According to scalar-relativistic CCSD(T), an isolated pair of neutral P and Xe atoms (lowest electronic state found, head-on collision, by centre-of-mass energy) (remark: not checked against measurements) has a minimum interatomic separation R_min in a collision at 1000 eV of 0.578 angstrom.
According to B3LYP-D4/C-PCM with 12 explicit outer waters, [Sn(HPO₄)(OH)₂]²⁻ in aqueous solution (trigonal pyramidal, singlet, ligand bound by 1 phosphoryl O, protonated at phosphoryl O; ligand, in any protonation state: phosphate) has a mean length of the Sn–O bonds to the ligand's phosphoryl donors of 2.209 angstrom, a ⟨r(Sn–OOH)⟩ of 2.146 angstrom, a H-bond count with outer waters (solute as donor) of 0.00 and a count of accepted hydrogen bonds from outer-sphere water of 10.
According to r2SCAN, an isolated 1.23 nm thick (111) slab of CoSi₂ (Fm3̄m) (12 atomic layers, Si termination top and bottom, bulk-truncated d12(Si–Co) = 0.77 Å, ordered O adatoms (8.2 nm⁻²) on the top face only, 300 K, I ∥ [101̄]) (remark: not checked against measurements) has a ballistic Landauer conductance per unit width at μ − EF = -0.2 eV of 12.5 G₀/nm, a ballistic Landauer conductance per unit width at μ − EF = -0.1 eV of 12.3 G₀/nm, a ballistic Landauer conductance per unit width at μ − EF = +0.1 eV of 12.0 G₀/nm and a ballistic Landauer conductance per unit width at μ − EF = +0.2 eV of 11.1 G₀/nm.
According to RPBE//rev-vdW-DF2, the reaction NH3* → NH2* + H* on Al/Rh-terminated RhAl(110) has an ETS − EIS, with the adsorbed reactant as initial state of 1.21 eV and an apparent activation barrier, referenced to the gas-phase reactant of 0.77 eV.
At the B2GP-PLYP-D3(BJ)//ωB97X-D3(BJ) level, the HfCl(NH₂)⁻ + NH₂ channel of dissociative attachment to HfCl(NH₂)₂ in the gas phase (remark: not checked against measurements) shows a thermochemical onset at 0 K of 3.74 eV.
According to DD-PBE0 on HSE06 geometries, the B–Cr complex (B_{Si}–Crᵢ) in Si (charge 0, spin 5/2, about C3v symmetry, nucleus: Si with 4 Si at 2.34 to 2.46 Å and 1 Cr at 2.48 Å, 2.48 Å from the atom with the most spin, mean of 3 alike) (remark: the isotropic part lacks core polarization) has an isotropic hyperfine constant a(²⁹Si) of 6.26 MHz and an anisotropic ²⁹Si hyperfine constant b (A∥ = a + 2b) of -1.03 MHz.
At the PBEsol ΔSCF on r²SCAN+rVV10 geometries level, a Si atom (in C4H12NSi; bonded to 2 H and N, and to O of the surface) of the adsorbed product of the step O-H* + SiH2(NHtBu)2 → O-SiH2(NHtBu)* + tBuNH2 on α-Al₂O₃ (0001) (hydroxylated, bridging OH: 15.3 nm⁻²) (adsorption density 0.73 nm⁻²) (remark: not checked against measurements; the product may have lower forms) shows a core-level Si 2p3/2 binding-energy shift (relative to Si bonded to 2 H and 2 N in gaseous SiH2(NHtBu)2) of -0.74 eV.
At the LDA on r²SCAN+rVV10 geometries level, substitutional Si on the Hf site with a paired O vacancy at the 180° domain boundary on the (010) plane in polar Pca2₁ Hf₀.₅Zr₀.₅O₂ (tetragonal distortion in antiphase across a Pbca-like boundary, polar layers not offset, cation planes alternating along the c axis, net charge 0, pair at nonpolar parent coordinates (0, 0, 0) and (0.25, -0.25, -0.25), O site of coordination number 3, 53 Å² of boundary per pair, boundary motion with O traversing the cation plane) (remark: not checked against measurements; the defect partly reverses its neighbours; a lower path may be missing; an upper bound) shows a barrier to the wall stepping through the defect in the more favourable direction of 0.347 eV, an energy barrier for the domain wall to step through the defect in the harder direction of 0.786 eV, an overall migration barrier of the domain wall past the defect in the easier direction of 1.466 eV and a largest overall uphill energy for the domain wall to get past the defect, harder of the two directions of 1.487 eV.